Computed values

formula; space group; case; theory; remark; DOS near EF (about ±0.4 eV) [states/eV per atom]
cubic ZrN; -; tin incorporated on the zirconium sublattice (Sn_{Zr}), substituted fraction x = 1/16; DFT (PBE); -; 0.332
Hf₈C₅; R3̄m; neutral hydrogen interstitial (Hᵢ), calculated in a cell of 26 atoms; r2SCAN+rVV10; doubtful: the average over energy may be far from the value at the Fermi level itself, and can even change the other way; 0.343